Task: estimate the MACE-MPA-0 (machine-learned potential) result for the titanium bismuth sulfide Ti2Bi5S12 (space group C2/m).
Answer: shear modulus (VRH average) 12.41 GPa, E_Hill 34.21 GPa, Poisson's ratio (Voigt–Reuss–Hill average) 0.378, longitudinal sound velocity vl (polycrystalline) 3.417 km/s, transverse elastic wave velocity in the polycrystal 1.512 km/s and Debye temperature (elastic) 174.8 K

Task: estimate the DFT-LDA result for L10 IrMn (space group P4/mmm) (+5.4% [110]/[001] shear strain).
Answer: net spin moment 0.00 μB/atom

Q: What does SCAN0 give for the barium calcium tin oxide BaCaSnO4 (space group Cmcm)?
A: The calculated lowest direct bandgap is 5.518 eV.

Task: estimate the DFT-LDA result for Ta6Zn2GaAl3 intermetallic (space group C2).
Answer: DOS within ~0.4 eV of EF 0.433 states/eV per atom

Q: What does HISS give for CuSbS (space group Pnma)?
A: The conduction-band effective mass is 0.42 m₀.

Q: What does r²SCAN give for Ga3AlPAs3 (space group Pmm2) ((001) in-plane biaxial strain of +1.5%)?
A: The lowest zone-center optical phonon frequency (negative if imaginary) is 74.01 cm⁻¹.

Q: What does DFT-LDA give for the molybdenum tungsten germanide MoWGe4 (space group Cmmm) (under an applied pressure of 3 GPa)?
A: The DOS within ~0.2 eV of EF is 0.262 states/eV per atom.

Task: estimate the GGA-PBEsol result for the indium aluminum nitride InAl2N3 (space group P-3m1).
Answer: average volume per atom 9.7 Å³/atom

Task: estimate the HSE result for InGaBAlSb4 (space group Pm).
Answer: average volume per atom 27.5 Å³/atom

Q: What does GGA-PBEsol give for ScMnPt2 intermetallic (space group I4/mmm) (remark: without LO-TO splitting)?
A: The top zone-centre optical mode is 270 cm⁻¹.

Task: estimate the rev-vdW-DF2 result for the vanadium molybdenum silicide V2MoSi2 (space group P4/mbm) (remark: doubtful: it includes the strain energy of another functional's geometry).
Answer: heat of formation -0.40 eV/atom

Q: What does MS2 give for the lead strontium hafnium oxide Pb2SrHf2O7 (space group I4/mmm) (remark: doubtful: it includes the strain energy of another functional's geometry)?
A: The heat of formation is -2.72 eV/atom.

Q: What does DFT-LDA give for Sr2SiO4 (space group I4/mmm)?
A: The directionally averaged hole effective mass (harmonic mean) is 1.128 m₀.

Task: estimate the HSE result for the barium zirconium manganese oxide Ba2ZrMnO6 (space group Fm-3m) (remark: not the ground state; without LO-TO splitting).
Answer: top zone-centre optical mode 763 cm⁻¹

Task: estimate the HSE result for CdZn5S4Te2 (space group Cm).
Answer: lowest zone-center optical phonon frequency (negative if imaginary) 45.49 cm⁻¹

Q: What does HSE give for γ-Si3N4?
A: The calculated electronic band gap is 4.82 eV.
In experiments on it, the band gap is 5.05 eV (γ, spinel).